DFT results

NdNiAl in P-62m; GGA-PBEsol; density 6.79 g/cm³; states at Fermi level 0.75 per eV per atom
Ag(100)|NiO|MgO; VASP (PBE+U); work function 2.83 eV; ordering energy 49.1 meV; work of separation 0.452 J/m²
orthorhombic Al3Re4Si5 in Pmm2; r2SCAN meta-GGA; volume 13.3 Å³ per atom
Au deposited at 330 K and 0.5 ML/s on Pd(100) under −2% strain; GGA-PBE; terrace barrier 0.553 eV; descent barrier 0.483 eV
tetragonal Ag3Te2 in P4/nmm; r2SCAN meta-GGA; energy of formation -0.04 eV per atom
monoclinic Ir2W in C2/m; r2SCAN meta-GGA; density 21.56 g/cm³; cohesive energy 7.73 eV/atom; states at Fermi level 0.516 per eV per atom
orthorhombic ZnPtSc (210) surface in Pnma; RPBE; adsorption energy of H by RPBE -0.20 eV
orthorhombic lithium titanyl phosphate in Aem2; DD-r²SCANH; excess of the least direct gap over the band gap by DD-r2SCANH 0.44 eV
ReMn5Os4 in Cmmm; r2SCAN meta-GGA; energy of formation -0.03 eV per atom
HO-Si(NH)-O-Si-CH3 dimer model with +1.5% imposed strain; GGA-PBE; strain and crowding energy 0.66 eV per dimer; ionisation energy 3.87 eV
ThS2Cl2 in C2/m; HSE06+D3; net moment 0.00 μB per atom
monoclinic LaPb2F7 in Cm; r2SCAN meta-GGA; volume 15.7 Å³ per atom
orthorhombic ZnRa2As2 in Ibam; r²SCAN+rVV10; energy of formation -1.05 eV per atom
cubic PbAuSr (331) surface in F-43m; r2SCAN meta-GGA; surface energy 0.62 J/m²
hexagonal AlSrGe (10-11) surface in P-6m2; GGA-PBE; surface energy 0.58 J/m²
La2C2Te in Cmcm; r²SCAN+rVV10; net moment 0.00 μB per atom
orthorhombic WK3P3 in Cmce; r²SCAN+rVV10 (remark: the magnetic order is undecided); largest atomic moment 0.30 μB; magnetisation 0.00 T; size of the spin polarisation at Fermi level 98 %; lead of parallel spins over the best other order 0.0 meV per magnetic atom
monoclinic potassium zirconate in C2/m; r²SCAN+rVV10; energy of formation -2.74 eV per atom
+0.5%-strained surface with HO–Si(O)(O)–Si–SH dimers; GGA-PBE; strain and crowding energy 0.44 eV per dimer
rhombohedral SmScB2O6 in R-3; r2SCAN meta-GGA; volume 11.3 Å³ per atom
hexagonal Sn3Ir2RhTh3 in P-62m; r2SCAN meta-GGA; density 12.53 g/cm³; energy above competing phases -7 meV/atom; cohesive energy 6.20 eV/atom; states at Fermi level 0.26 per eV per atom
tetragonal Cd3Y2Gd in P4/mmm; r2SCAN meta-GGA; density 7.08 g/cm³; energy above competing phases 2 meV/atom; cohesive energy 2.96 eV/atom; states at Fermi level 0.81 per eV per atom
orthorhombic NiPrH3 (001) surface in Cmcm; r2SCAN meta-GGA; work function 3.10 eV
CuCd3 in P63/mmc; r2SCAN meta-GGA; volume 18.3 Å³ per atom